First-principles data

When TiMoCo$_{4}$Ag$_{2}$ intermetallic (P-4m2) is calculated with PBEsol+DMFT, the largest lasting magnetic moment of any d shell in the paramagnetic regime is 0.172 Bohr magnetons, the maximum short-time (τ = 0) d-shell moment is 1.798 Bohr magnetons and the effective mass enhancement is 1.349.
When the iron gallium nitride Fe$_{3}$GaN (Cmcm) (+0.5% biaxial strain in the (001) plane) is calculated with PBEsol+DMFT, the largest lasting magnetic moment of any d shell in the paramagnetic regime is 1.730 Bohr magnetons, the maximum short-time (τ = 0) d-shell moment is 2.305 Bohr magnetons and the effective mass enhancement is 3.542.
We ran PBEsol+DMFT on CsRbMnCl$_{4}$Br$_{2}$ (I-4m2) (on the lattice of CsKMnCl4Br2) and found that its largest lasting magnetic moment of any d shell in the paramagnetic regime is 3.299 Bohr magnetons and its maximum short-time (τ = 0) d-shell moment is 3.506 Bohr magnetons.
When the copper aluminum fluoride CuAlF$_{6}$ (P-3) (-1.6% biaxial strain in the (0001) plane) is calculated with PBEsol+DMFT, the largest lasting magnetic moment of any d shell in the paramagnetic regime is 1.804 Bohr magnetons and the maximum short-time (τ = 0) d-shell moment is 1.850 Bohr magnetons.
When Rh2In2Sn (P-3m1) is calculated with PBEsol+DMFT, the largest lasting magnetic moment of any d shell in the paramagnetic regime is 0.048 Bohr magnetons, the maximum short-time (τ = 0) d-shell moment is 1.134 Bohr magnetons and the effective mass enhancement is 1.077.
When Hg$_{2}$Mn$_{2}$SeTe$_{3}$ (P3m1) (on the lattice of Hg2Zn2SeTe3) is calculated with PBEsol+DMFT, the largest lasting magnetic moment of any d shell in the paramagnetic regime is 4.278 Bohr magnetons and the maximum short-time (τ = 0) d-shell moment is 4.334 Bohr magnetons.
When FeNi2Te4 (C2/m) is calculated with PBEsol+DMFT, the largest lasting magnetic moment of any d shell in the paramagnetic regime is 0.548 Bohr magnetons, the maximum short-time (τ = 0) d-shell moment is 1.749 Bohr magnetons and the effective mass enhancement is 1.427.
When the potassium copper gold chloride K$_{2}$CuAuCl$_{6}$ (I4/mmm) (+0.5% biaxial strain in the (001) plane) is calculated with PBEsol+DMFT, the largest lasting magnetic moment of any d shell in the paramagnetic regime is 0.001 Bohr magnetons and the maximum short-time (τ = 0) d-shell moment is 0.248 Bohr magnetons.
We ran PBEsol+DMFT on A15 V$_{3}$Au (+2% uniaxial strain along [110]) and found that its largest lasting magnetic moment of any d shell in the paramagnetic regime is 0.555 Bohr magnetons, its maximum short-time (τ = 0) d-shell moment is 2.003 Bohr magnetons and its effective mass enhancement is 1.533.
When GdMnSi (P4/nmm) (+1% biaxial strain in the (100) plane, other dimensions held) is calculated with PBEsol+DMFT, the largest lasting magnetic moment of any d shell in the paramagnetic regime is 2.006 Bohr magnetons and the maximum short-time (τ = 0) d-shell moment is 2.657 Bohr magnetons.
We ran PBEsol+DMFT on Nb2C (P-3m1) (+3.6% shear strain between [1-100] and [11-20]) and found that its largest lasting magnetic moment of any d shell in the paramagnetic regime is 0.049 Bohr magnetons, its maximum short-time (τ = 0) d-shell moment is 1.682 Bohr magnetons and its effective mass enhancement is 1.079.
We ran PBEsol+DMFT on HfMo$_{3}$C$_{2}$N$_{2}$ (C2/m) and found that its largest lasting magnetic moment of any d shell in the paramagnetic regime is 0.085 Bohr magnetons, its maximum short-time (τ = 0) d-shell moment is 1.713 Bohr magnetons and its effective mass enhancement is 1.107.
We ran PBEsol+DMFT on Co$_{2}$NiCu$_{2}$ intermetallic (C2/m) and found that its largest lasting magnetic moment of any d shell in the paramagnetic regime is 1.007 Bohr magnetons, its maximum short-time (τ = 0) d-shell moment is 1.643 Bohr magnetons and its effective mass enhancement is 2.628.
We ran PBEsol+DMFT on AgKMnTe2 (I-4m2) and found that its largest lasting magnetic moment of any d shell in the paramagnetic regime is 4.754 Bohr magnetons and its maximum short-time (τ = 0) d-shell moment is 4.781 Bohr magnetons.
We ran PBEsol+DMFT on the hafnium iron silicide Hf$_{2}$FeSi (Pmmn) and found that its largest lasting magnetic moment of any d shell in the paramagnetic regime is 0.426 Bohr magnetons, its maximum short-time (τ = 0) d-shell moment is 1.815 Bohr magnetons and its effective mass enhancement is 1.329.
When Ti2Pt2InSb (I-42d) is calculated with PBEsol+DMFT, the largest lasting magnetic moment of any d shell in the paramagnetic regime is 0.000 Bohr magnetons and the maximum short-time (τ = 0) d-shell moment is 1.600 Bohr magnetons.